Calculated properties

Formula & Symmetry & Case & Method & Result \\
\hline
CoCp2 adsorbed on Si(110), with one H on each top Si atom & - & coverage 0.80 per nm², intact & r²SCAN+rVV10 & deformation energy of the surface 0.01 eV; E$_{def}$(adsorbate) 0.00 eV; E$_{int}$ between the deformed adsorbate and surface -0.42 eV; nonlocal dispersion component of E$_{ads}$ -0.28 eV \\
cubic trinickel silicide & Pm-3m, cubic & Cu₃Au-type, simple shear on the (111) plane in the [11-2] direction, other stress components relaxed & DFT (PBEsol) & shear stress (true) at 1.4% applied shear strain 1.36 GPa; shear stress (true) at 3.5% applied shear strain 3.24 GPa \\